DFT results

triclinic SbAsS₃ [P-1, triclinic] | DFT (r2SCAN) | O₂ uptake by weight in the first reaction step 16.4 %
tetragonal copper niobium telluride (Cu₃NbTe₄) [P-42m, tetragonal] | r²SCAN+rVV10 | O₂ uptake by weight in the first reaction step 5.0 %
monoclinic HgTeS₃ [P2₁, monoclinic] | DFT (r2SCAN) | O₂ uptake by weight in the first reaction step 13.2 %
monoclinic HgSe₂S₄ [C2, monoclinic] | DFT (r2SCAN) | O₂ uptake by weight in the first reaction step 6.6 %
tetragonal lithium copper gallium sulfide (LiCu₃Ga₄S₈) [P-4, tetragonal] | DFT (r2SCAN) | O₂ uptake by weight in the first reaction step 4.4 %
monoclinic copper magnesium indium selenide (CuMg₂InSe₄) [Cm, monoclinic] | r²SCAN+rVV10 | O₂ uptake by weight in the first reaction step 2.9 %